DFT results

| Compound | Space group | Theory | Remark | Magnetic moment [μB/atom] |
|---|---|---|---|---|
| CsVTe2 | #15 | DFT (r2SCAN) | the magnetic order is undecided | 0.5 |
| YAl3C3 | #194 | DFT (r2SCAN) | - | 0.0 |
| MoSI | #216 | DFT (r2SCAN) | - | 0.0 |
| KCuZnTe2 | #62 | DFT (r2SCAN) | - | 0.0 |
| Hf3Si2 | #127 | DFT (r2SCAN) | - | 0.0 |
| NaCuIn2Te4 | #82 | r2SCAN+rVV10 | - | 0.0 |
| Ti5MnCo6 | Cmmm | DFT (r2SCAN) | - | 0.7 |
| Ta2NbPd3 | #51 | DFT (r2SCAN) | - | 0.0 |
| L21 ThAu2In | - | r2SCAN+rVV10 | - | 0.0 |
| ordered Rb0.5K1.5SeO3 | #147 | r2SCAN+rVV10 | - | 0.0 |
| Sc3AlB4 | #47 | DFT (r2SCAN) | - | 0.0 |
| PbRu15C64O64 | #12 | r2SCAN+rVV10 | - | 0.0 |